formula; space group; system; method; remark; result
GaN(0001), with H on three in four of the top Ga atoms; -; recoil ejection of H from the surface, T = 0 K, cell area A = 1.05 nm², outward recoil ⊥ surface, outermost H bound to 1 surface Ga; RPBE on r2SCAN geometries; not checked against measurements; frozen-atom removal energy (to take neutral H far away with every atom frozen) 3.31 eV
GaAlAs2 (P-4m2) with Mg on 12.5% of the Ga sites (1.4×10²¹ cm⁻³); -; ordered alloy, periodic array of neutral dopants, at the undoped r2SCAN lattice, no spin-orbit coupling; TASK on r2SCAN geometries; not checked against measurements; "Fermi level below the valence band edge 0.255 eV; Fermi level below the conduction band edge 2.399 eV"
alpha-Al2O3; R-3c; Cl on O's site next to Ge on Al's site, charge -2, atom: Al with 4 O at 1.84 to 2.37 Å, 2.5 Å from the defect; HSE06 ΔSCF on r2SCAN geometries; "such values missed their lab check, which had only other elements; less sure, as charge may have moved towards the hole"; core-level Al 2p binding-energy shift (relative to the perfect crystal) -1.53 eV
Zr single atom on freestanding 1H-MoS2 (monolayer) with a 21.8° tilt grain boundary of 5-7 dislocation cores and Mo-Mo bonds; -; -; RPBE on r2SCAN+rVV10 geometries; the same calculation in r2SCAN+rVV10 missed its lab check; "binding energy (at its deepest site, against the free atom, positive if bound) 5.92 eV; energy relative to the free atom (at the transition state for passing through) -3.73 eV; energy relative to an adatom on the pristine sheet (at its deepest site) -3.40 eV; energy relative to an adatom on the pristine sheet (at the transition state for passing through) -1.20 eV"
HZO; Pc, No. 7; H_i–Si_Hf, polar orthorhombic phase, Hf and Zr in alternate (001) planes, charge 0, spin 1/2, about C1 symmetry, nucleus: O with 1 Si at 1.66 Å and 2 Zr at 2.10 to 2.28 Å, 1.66 Å from the atom with the most spin; r2SCAN on HSE06 geometries; "this charge is never the stable one; in a test radical the isotropic part was over 25% off the all-electron value"; "isotropic ¹⁷O hyperfine coupling a -40.4 MHz; axial ¹⁷O hyperfine coupling b (A∥ = a + 2b) -9.06 MHz"
amorphous multicomponent oxide with In, Ga and Zn cations in a mole ratio of 2:3:1; -; "O atom (bonded to 1 In, 1 Ga and 1 Zn; 3.41 Å from the defect) at an O vacancy holding two H (charge +2; as one H on metal and a hydroxyl; the missing O was bonded to 1 In and 2 Ga; nearest metals Ga at 1.9 Å, In at 2.1 Å, Ga at 2.5 Å, In at 3.1 Å and Ga at 3.5 Å)"; r²SCAN; "not checked against measurements; a learned potential made the glass; without the cell's charged background, about 0.2 eV higher per unit of positive charge; with the core hole its sign may differ"; "initial-state O 1s binding-energy shift (relative to its element's mean in the defect-free film) -0.34 eV; initial-state O 1s binding-energy shift (relative to the same atom without the defect) 0.07 eV"
In-O scission by HO2⁻(aq) (no O-O scission in the anion, In2O3 modeled as the cluster In(OH)2(H2O)-OIn(OH)2(H2O)); -; 3 additional explicit water molecules, 1 M etchant, pathway in which the metal first binds the incoming group; ωB97M-V/SMD//B3LYP-D4; "this method missed its lab check; the metal has fewer neighbors than in many solids, so may react far more easily than its film; the metal may hold too few waters; ωB97M-V's barriers on metals are below measured ones; forms with a further bridge, which can be much lower, were left out"; log10 of the Eyring rate per bond in s⁻¹ (25 °C, 1 mol/L of etchant) 6.2
bare (10-10) β-Si3N4; -; "Cl atom (bonded to Hf; one of 2 alike) of intact adsorbed HfCl4, adsorbed at an areal density of 0.76/nm²"; r2SCAN+rVV10; "partly dissociated, with a bond stretched by over 18%; at best metastable, as a reacted form is lower"; "bond length Cl-Hf 2.31 Å; height above the adsorbate-free surface's top heavy atom 2.7 Å"